Calculated properties

According to rev-vdW-DF2//r2SCAN+rVV10, the ligand transfer F* + Al(CH3)3 → CH3* + AlF(CH3)2, which hands CH3 to a top Hf atom (originally bonded to 5 F and 3 O; already with 1 CH3 in place of as many F) on surface-fluorinated monoclinic HfO2(-111) (F coverage: 18.3 atoms/nm²) (cell area 1.31 nm²) (remark: not checked against measurements; the starting surface has a lower form; the surface is metastable, as it has a lower form) has an adsorption energy before reaction (negative if bound) of -0.64 eV and a ΔE (separated reactants → separated products, most stable surface structure found) of 0.58 eV.
At the r2SCAN+rVV10 level, AlN with dual cation substitution by Ca (25%) and Ge (25%) in the layered-hexagonal (h-BN-type) phase, layers held planar (cell and ions relaxed to zero stress, single Al24Ca12Ge12N48 SQS cell) shows an effective number of nearest neighbors of N of 3.6 and an average length of bonds to N of 1.966 Å.
According to PBE0-D3(BJ)/SMD//B3LYP-D4, the aqueous cleavage of the Si-H bond of Si-H at a corner of a ten-atom cage cut from silicon and capped with H, as on a (111) face (a cluster model of silicon) by F⁻ with NH4⁺ (3 further explicit waters, etchant at 1 mol/L, its parts already together, associative path) (remark: this method missed its lab check) has a free energy of activation ΔG_act (25 °C, max. rise from reactants or any prior minimum) of 125.7 kJ/mol and a log10 of the Eyring rate constant per bond (s⁻¹) at 25 °C and 1 M preassociated etchant of -9.2.
According to r2SCAN on r2SCAN+rVV10 geometries, a C atom (bonded to 2 H, O and C; one of 3 alike) of intact adsorbed (3-aminopropyl)triethoxysilane on dehydrated amorphous SiO2 surface exposing strained silicon atoms and bearing 1.4 free OH groups per square nanometer (adsorbed at a surface density of 0.69 × 10¹⁴ per cm²) (remark: one small patch, and a learned potential made the glass; the surface is metastable, as it has a lower form) has an atoms-in-molecules (AIM) charge on C in the ground state of 0.48 e, a final-state partial charge on C from Bader analysis, including the charge of the core hole of -0.56 e, a number of electrons gained by the adsorbate on core-hole formation from Bader analysis, which overestimates the charge transfer of 0.06 and a full span of initial-state C 1s XPS shifts within the set of like atoms (highest − lowest) of 0.35 eV.
According to optB88-vdW//rev-vdW-DF2, the reaction TiI4* → TiI3* + I* on Si/Ti-terminated Ti5Si3(0001) (remark: the same calculation in rev-vdW-DF2 missed its lab check; the program warned about an electronic state; it probably has a faster way to split; no saddle, as the path falls straight to the products; further bonds break past the saddle; the top lies below the separated reactants or products) has a ΔE_max of the proposed path vs. adsorbed reactant of -0.06 eV and a barrier along the proposed path, relative to the gas-phase reactant of -3.61 eV.
According to HSE06, zinc on the hafnium site (ZnHf) in hafnium zirconate [#7] (spin magnetic moments of 1 and 0 μB in charge states -1 and -2, respectively) (remark: one charge is never the lowest (negative U); the host also self-traps holes; such energies were too low in their lab check) has an E_opt (vertical), hole photoionization to the valence band from charge -1 of 2.42 eV.
According to PBEsol on HSE06 geometries, the zinc–scandium complex (ZnGa–ScGa) in wurtzite gallium(III) nitride [#186] (charge 0, spin 1/2, about Cs symmetry, nucleus: Ga with 4 N at 1.93 to 1.96 Å, 1.95 Å from the atom with the most spin, mean of 2 alike) has a CQ(⁶⁹Ga) of 10.4 MHz and a Voronoi spin population of the atom of 0.000 electrons.
According to r2SCAN, the vacancy–indium complex (VSe–InZn) in zinc-blende ZnSe [#216] (charge +1, atom: Se with 3 Zn at 2.43 to 2.47 Å and 1 In at 2.84 Å, 2.8 Å from the defect) has a QTAIM atomic charge of Se in the ground state of -0.82 e and a Se Bader charge variation ΔQ with respect to the perfect lattice of -0.02 e.
At the RPBE//r2SCAN+rVV10 level, the reaction NH3(g) → N(surface) + 3/2 H2(g) on N adsorbed on clean Si(100)-p(2×2) with tilted dimers, 1.7 atoms/nm² (cell area 1.18 nm²) (remark: r2SCAN+rVV10 missed its lab check on metals; a rebuilt layer, which a real surface needn't reach) shows a mean energy of reaction for building up this coverage from zero of 0.11 eV.
According to HISS, nitrogen substituting for oxygen in amorphous indium gallium zinc oxide (In:Ga:Zn = 5:1:6) (oxygen position formerly bound to gallium (1.82 Å), zinc (1.85 Å) and indium (2.06 Å)) (remark: a learned potential made the glass; not checked against measurements, and a related check on crystals missed; one site in one model) has a (+/-) thermodynamic transition level below the conduction band edge of 1.01 eV.
At the r2SCAN level, Mg on Hf's site in a stack of amorphous HfO2 between Ru(0001) electrodes (2.9 Å from the electrode's outer plane at interface 1, at a site bonded to 5 O + 3 Ru, 10.5×10¹³ per cm²) (remark: one site in one model; includes a wider rearrangement of the stack; not checked against measurements) shows a ΔHf at the metal electrode's Fermi level, hcp Mg and hcp Hf references of 2.13 eV.
At the r2SCAN level, the (11-21)[1-100] symmetric tilt grain boundary in hcp Ti (pulled along its normal at 0 K with the lateral lattice held, 36-site bicrystal 5.1 Å across at its narrowest with boundaries 13 Å apart, 450 eV cutoff, strain counted from the clean bicrystal's length, tension positive) (remark: a lower structure of the boundary may exist; the cell's two boundaries interact) shows a normal traction at 18% strain of 16.8 GPa, a normal traction at 21% strain of 17.6 GPa, a normal traction at 24% strain of 18.4 GPa, a normal traction at 24.75% strain of 17.3 GPa, a normal traction at 25.5% strain of 17.5 GPa and a normal traction at 27% strain of 17.0 GPa.